Calculated properties

With DFT-HSE06, we obtain for La3Sc3As2S (Cm) a volume of 25.8 Å³ per atom.

Calculations on tetragonal AuCu<sub>3</sub>Pd<sub>2</sub> (P4/mmm, No. 123) with r2SCAN+rVV10 yield a volume of 13.4 Å³ per atom.

With DFT-HSE06, we obtain for triclinic B<sub>2</sub>Ba<sub>2</sub>CaS<sub>3</sub>Se<sub>3</sub> (P1, No. 1) a volume of 26.0 Å³ per atom.

Calculations on rhombohedral AlOZr<sub>6</sub> (R-3, No. 148) with SevenNet-0 (machine-learned potential) yield a volume of 20.1 Å³ per atom.

With PET-OMat-S (machine-learned potential), we obtain for CoCuP (P4/nmm) a volume of 11.6 Å³ per atom.

With DFT-r2SCAN, we obtain for monoclinic Ag<sub>2</sub>Ga<sub>2</sub>GeO<sub>6</sub> (C2/m, No. 12) a volume of 12.7 Å³ per atom.

Calculations on W2ReS6 (Cm) with r2SCAN+D3(BJ) yield a volume of 17.9 Å³ per atom.

With DFT-PBEsol, we obtain for triclinic AsBa<sub>4</sub>HgP<sub>3</sub>Zn (P1, No. 1) a volume of 29.3 Å³ per atom.

Calculations on monoclinic BaCl<sub>2</sub>H (P2/m, No. 10) with DFT-r2SCAN yield a volume of 25.0 Å³ per atom.

With PET-OMat-S (machine-learned potential), we obtain for monoclinic Ni<sub>3</sub>PtSi<sub>4</sub> (Pm, No. 6) a volume of 13.0 Å³ per atom.

Calculations on cubic Ni<sub>3</sub>PtSi<sub>8</sub> (Pm-3m, No. 221) with MACE-MPA-0 (machine-learned potential) yield a volume of 14.2 Å³ per atom.

Calculations on monoclinic Hf<sub>4</sub>S<sub>7</sub>Se (Cm, No. 8) with r2SCAN+rVV10 yield a volume of 22.8 Å³ per atom.